Computed values

Crystal & Symmetry & Method & Remark & Result \\
\hline
sodium tin hydride (NaSnH) & Ama2, #40 & GGA-PBEsol & - & density 3.753 g/cm³; mean distance to the nearest neighbour 2.036 Å; lattice constant a 4.527 Å; lattice constant b 11.56 Å; lattice constant c 4.825 Å; mean distance from the Na site to its 2 nearest neighbours 2.433 Å \\
Ni3NCl2I & Pm, #6 & r²SCAN & doubtful & density 4.641 g/cm³; mean distance to the nearest neighbour 2.048 Å; lattice constant a 5.633 Å; lattice constant b 3.529 Å; lattice constant c 6.992 Å; β of the conventional cell 92.86 ° \\